DFT results

Formula & Space group & System & Theory & Remark & Result & experiment \\
\hline
Zn5CdTe6 & P31m & - & HSE06 & - & computed band gap 2.09 eV & - \\
Hf2TiSe3Te3 & P3m1 & at 1.5 GPa & r²SCAN+D3(BJ) & - & change in volume -4.426 % & - \\
D019 Mn$_{3}$Ge & - & (11$\bar{2}$0) biaxial strain, ε = +2.4% & LDA & - & density of states within about 0.2 eV of the Fermi level 1.478 states/eV per atom; spin polarisation near the Fermi level -9.67 %; largest spin moment on one atom 2.754 μB & unstrained Mn3Ge (D0_19, P63/mmc): ordered moment = 2.4 μB (for Mn, 77 K, composition Mn3.4Ge) \\
AlTe & R$\bar{3}$m & - & rev-vdW-DF2 & - & volume 31.5 Å³ per atom & - \\
Ta$_{4}$AlW$_{5}$ & P4/mmm & - & PET-OMAD-S (machine-learned potential) & - & bulk modulus 229 GPa & - \\
H6O2ICl & R3m & - & LDA & doubtful: it relaxed to a cell whose proportions differ from the given one's by over 8% & volume 12.4 Å³ per atom & - \\
TaGeP & P4/nmm & - & HSE03 & without LO-TO splitting & top optical phonon 369 cm⁻¹ & - \\
SrRhSn & P4/nmm & - & rev-vdW-DF2 & - & computed band gap 0.00 eV & - \\
AuGeBi & P3m1 & - & PBEsol & - & volume 23.2 Å³ per atom & - \\
A-type La$_{2}$O$_{3}$ & - & shear strain of +2.4% between the [0001] and [11$\bar{2}$0] directions & r2SCAN & - & lowest optical phonon at the zone centre (negative if imaginary) 101.1 cm⁻¹; mean lattice thermal conductivity at 300 K 3.818 W/(m K); lattice thermal conductivity across the c axis at 300 K 3.929 W/(m K); lattice thermal conductivity along the c axis at 300 K 3.595 W/(m K); mean lattice thermal conductivity at 300 K with a single isotope of each element 3.819 W/(m K) & - \\
Zn5S2Se3 & Imm2 & - & LDA & doubtful: it includes the strain energy of another functional's geometry & energy of formation -0.75 eV per atom & - \\
TiIr & Cmmm & - & r2SCAN & - & density of states within about 0.2 eV of the Fermi level 0.650 states/eV per atom; mean Fermi velocity 3.696 10⁵ m/s & - \\
IrSi & P4/nmm & - & HSE06 & - & density of states within about 0.2 eV of the Fermi level 0.451 states/eV per atom; mean Fermi velocity 6.619 10⁵ m/s & - \\
Y$_{2}$Sc$_{2}$AlN$_{5}$ & R3m & +2% strain along [1$\bar{1}$00], no Poisson relaxation & PET-OMAD-S+D3(BJ) (machine-learned potential) & without LO-TO splitting & top optical phonon 650 cm⁻¹ & - \\
MgSi & Pnma & - & r²SCAN+SOC & - & energy of formation -0.04 eV per atom & - \\
SrCu$_{2}$Zn & R$\bar{3}$m & - & r2SCAN & without LO-TO splitting & top optical phonon 219 cm⁻¹ & - \\
Cs$_{2}$KRbS$_{2}$ & P$\bar{4}$m2 & - & MACE-MPA-0 (machine-learned potential) & - & energy of formation -1.00 eV per atom & - \\
NaCdP & P-6m2 & - & LDA & - & volume 22.5 Å³ per atom & - \\
HgGa$_{4}$P$_{4}$Se & R3m & (0001) biaxial strain, ε = -0.75% & PET-MAD-S 1.6 (machine-learned potential) & - & lowest optical phonon at the zone centre (negative if imaginary) 23.82 cm⁻¹ & - \\
Pt3Au6ZnHg2 & Cmm2 & -2% biaxial strain in the (100) plane & r2SCAN & - & lattice constant a 4.226 Å; lattice constant b 12.14 Å; lattice constant c 7.973 Å; density 18.13 g/cm³; mean distance to the nearest neighbour 2.746 Å; shortest distance from Hg to its first shell of neighbours 2.758 Å & - \\
Cs3Rb3ZnHg2Te3 & Imm2 & - & PET-OMat-S (machine-learned potential) & - & energy of formation -0.70 eV per atom & - \\
TiN & R3m & - & PBEsol & - & density of states within about 0.2 eV of the Fermi level 0.198 states/eV per atom; mean Fermi velocity 2.798 10⁵ m/s; Drude plasma energy (mean over directions) 1.942 eV; Drude plasma energy (in the basal plane) 2.063 eV; Drude plasma energy (along c) 1.674 eV; resistivity times mean free path, ρλ (mean over directions) 37.29 10⁻¹⁶ Ω m² & TiN (Fm-3m): plasma energy = 7 eV \\
Li$_{2}$RaGeSe$_{4}$ & I$\bar{4}$2m & - & PBEsol & - & hole mass (harmonic mean over directions) 0.750 m_e; shear modulus (Hill average) 16.96 GPa; Young's modulus (Hill average) 43.93 GPa; elastic constant C11 61.45 GPa; elastic constant C12 30.96 GPa & - \\
Mg6NiPtPd4 & I4/mmm & -0.8% uniaxial strain along [001] & AM05 & - & density of states within about 0.4 eV of the Fermi level 0.323 states/eV per atom & - \\
Na$_{2}$SnGeCl$_{6}$ & R3 & - & vdW-DF & - & volume 29.5 Å³ per atom & - \\
KBe$_{4}$As$_{3}$ & P4/mmm & - & PET-MAD-S 1.6 (machine-learned potential) & - & elastic constant C44 24.72 GPa; Poisson's ratio (Hill average) 0.208; longitudinal speed of sound in a polycrystal 5.095 km/s; transverse speed of sound in a polycrystal 3.094 km/s; elastic Debye temperature 393.7 K & - \\
Ba$_{5}$P$_{4}$ & Cmce & (001)-plane biaxial strain: +3%, cell clamped out of plane & r2SCAN & - & energy relative to the unstrained cell 15.96 meV/atom; mean in-plane stress, positive in tension 2.434 GPa & - \\
InGa$_{4}$P$_{4}$Sb & R3m & shear strain of +2.25% between the [11$\bar{2}$0] and [1$\bar{1}$00] directions & r2SCAN & without LO-TO splitting & top optical phonon 375 cm⁻¹ & - \\
CaIrPtSi$_{2}$ & I$\bar{4}$m2 & - & HSE06 & - & volume 16.6 Å³ per atom & - \\
La$_{3}$Bi$_{6}$Sb$_{2}$As & C2/m & - & LDA & doubtful: it includes the strain energy of another functional's geometry & energy of formation -0.62 eV per atom & - \\
CaMnCr4Se8 & F-43m & - & HSE06 & - & mean electron mass 0.37 electron masses & - \\
InGa$_{2}$Sb$_{3}$ & C222$_{1}$ & - & SOGGA11-X & - & computed smallest direct gap 1.748 eV & - \\